Calculated properties

r2SCAN+rVV10 run on α-cristobalite SiO2(101) surface with 4.9 single silanol groups per nm², band of the bend of OH bonded to Si (the highest in wavenumber of 4 such; one mode per cell) at the reacting site after the step O-Ru(C5H5)* + HCOOH → O-Ru(O2CH)* + CpH (earlier: RuCp2 binds at O-H and loses Cp as CpH), 1.6 nm² cell (remark: such values missed their lab check in r2SCAN+rVV10; the product may have lower forms) finished: harmonic wavenumber = 1060 cm-1, harmonic wavenumber with D in place of H = 790 cm-1